Simulation summary

AM05 gives GaScSi<sub>2</sub> (P-3m1, no. 164) (remark: doubtful: it includes the strain energy of another functional's geometry) a formation energy per atom of -0.4 eV atom⁻¹.

MACE-MPA-0 (machine-learned potential) gives Zr<sub>2</sub>LaNaO<sub>6</sub> (P4/mmm, no. 123) a formation energy per atom of -3.3 eV atom⁻¹.

DFT (PBEsol) predicts that InRh<sub>2</sub>Ti<sub>2</sub> (P4/mbm, no. 127) has a formation energy per atom of -0.6 eV atom⁻¹.

WC predicts that InBNSb (P3m1, no. 156) (remark: doubtful: it includes the strain energy of another functional's geometry) has a formation energy per atom of 0.3 eV atom⁻¹.